Calculated properties

DFT (PBEsol) run on HfZr2SnSe8 (I-4, tetragonal) finished: cell volume per atom = 23.6 A^3/atom
PET-MAD-S 1.6 (machine-learned potential) run on PbGe7 (P3m1) finished: minimum optical phonon frequency ω_min at the Γ point (imaginary modes negative) = 33.93 cm^-1
GFN1-xTB (tight binding) run on Mo2SeS3 (P3m1, trigonal), ε_biax = +1.6% in the (0001) plane, all other strains zero (remark: doubtful: it relaxed to a cell whose proportions differ from the given one's by over 8%) finished: electron effective mass = 0.79 mₑ
PET-MAD-S 1.6+D3(BJ) (machine-learned potential) run on lanthanum tantalate (Cmc21, orthorhombic), +1.2% shear deformation between [100] and [010] finished: energy relative to the unstrained structure = 0.363 meV/atom, shearing stress (τ) = 0.688 GPa